With ωB97M-V//r²SCAN+rVV10, we obtain for InMe3 adsorbed on GaAs(100)-(2×2), ending in As-S pairs (coverage 0.78 per nm², reacted: split into InC2H6 (on As and S) and CH3 (on As), 1 In-C bond opened) (remark: not checked against measurements; other products may be lower) a reaction energy for chemisorption from the gas, with reaction at the surface (negative = exothermic) of -1.99 eV.

With RPBE-D3//r²SCAN+rVV10, we obtain for Si2H6 adsorbed on Si(100)-(2×1) with one NH2 and one H per dimer, all NH2 on the same side of the row (coverage 0.85 per nm², reacted: split into SiNH5 (with NH2 from the surface, unbound) and SiH3 (on Si), 1 Si-Si bond opened) (remark: not checked against measurements; other products may be lower) a reaction energy for chemisorption from the gas, with reaction at the surface (negative = exothermic) of -0.58 eV.

With HSE06-D3//r²SCAN+rVV10, we obtain for CF3 adsorbed on bare monoclinic ZrO2(-111) (coverage 0.75 per nm², reacted: split into CF (on O) and 2 × F (on Zr), 2 C-F bonds opened) (remark: not checked against measurements; other products may be lower) a reaction energy for chemisorption from the gas, with reaction at the surface (negative = exothermic) of -2.73 eV.

Calculations on NF3 adsorbed on aminated monoclinic HfO2(001), with 3.8 bridging NH2 and 3.8 bridging OH per nm² (coverage 0.95 per nm², reacted: split into NF2 (on N) and F (on Hf), 1 F-N bond opened) with r²SCAN+rVV10 (remark: not checked against measurements; the surface is metastable, as it has a lower form; other products may be lower) yield a reaction energy for chemisorption from the gas, with reaction at the surface (negative = exothermic) of -2.80 eV.

With r²SCAN+rVV10, we obtain for trisilylamine adsorbed on bare β-Si3N4(0001) (coverage 0.67 per nm², reacted: split into Si3NH6 (on N and Si) and 3 × H (on Si), 3 Si-H bonds opened) (remark: not checked against measurements; the surface is metastable, as it has a lower form; other products may be lower) a reaction energy for chemisorption from the gas, with reaction at the surface (negative = exothermic) of -8.39 eV.

With HSE06-D3//r²SCAN+rVV10, we obtain for HBr adsorbed on GaN(0001), with H on three in four of the top Ga atoms (coverage 0.95 per nm², reacted: split into Br (on Ga) and H2 (with H from the surface, unbound), 1 Br-H bond opened) (remark: not checked against measurements; the slab has an unscreened polarization field; other products may be lower) a reaction energy for chemisorption from the gas, with reaction at the surface (negative = exothermic) of -1.63 eV.

Calculations on hexafluorobutadiene adsorbed on Si0.5Ge0.5(100), with OH on each dimer's Si and H on its Ge, on alternate sides of the row (coverage 0.82 per nm², reacted: 1 of its C on 1 Ge, 1 of its C on 1 Si, inserted into a surface bond, and in the surface 1 Ge-Si bond opened) with ωB97M-V//r²SCAN+rVV10 (remark: not checked against measurements; one random arrangement of the alloy; other products may be lower) yield a reaction energy for chemisorption from the gas, with reaction at the surface (negative = exothermic) of -1.55 eV.